| Crystal | System | Theory | Remark | Segregation energy from a substitutional site in bulk Ag (negative if bound) [eV] |
|---|---|---|---|---|
| P-doped Σ11 (113)[1-10] symmetric tilt grain boundary in fcc Ag | Ag substitutional site, 1.4 Å off the boundary plane, 1 solute/0.70 nm² | r²SCAN | this method missed its lab check | -0.07 |